First-principles data

Q: What does HSE06 on r2SCAN geometries give for Cu on Ga's site at the As core of the perfect 60° dislocation in GaAs (gallium arsenide) (F4̄3m) (Burgers vector 1/2⟨110⟩, line along ⟨110⟩, glide plane (111), core structure: glide set, with a 5/7 ring and a single period, one defect per 16.0 Å of line) (remark: the same calculation in r2SCAN missed its lab check in Si)?
A: The defect–dislocation binding energy at E_F = E_V + 0.17 eV, positive for attraction is 1.76 eV and the defect–dislocation binding energy at E_F = E_V + 1.08 eV, positive for attraction is 0.42 eV.

Q: What does r2SCAN give for interstitial Li at the Si core of the basal 30° Shockley partial in SiC (silicon carbide) (P6₃mc) (4H polytype, Burgers vector 1/3⟨1-100⟩, line along ⟨11-20⟩, glide plane (0001), core structure: glide set, with its core atoms paired along the line, one defect per 12.3 Å of line) (remark: this method missed its lab check in Si)?
A: The binding energy to the dislocation in charge state +1 (positive = attractive) is 0.86 eV.

Task: estimate the HSE06 on r2SCAN geometries result for Be on Si's site at the perfect 60° dislocation in Si (silicon) (Fd3̄m) (Burgers vector 1/2⟨110⟩, line along ⟨110⟩, glide plane (111), core structure: glide set, with a 5/7 ring and its core atoms paired along the line, one defect per 15.4 Å of line) (remark: the same calculation in r2SCAN missed its lab check).
Answer: defect–dislocation binding energy at E_F = E_V + 0.23 eV, positive for attraction 1.50 eV and defect–dislocation binding energy at E_F = E_V + 0.73 eV, positive for attraction 0.67 eV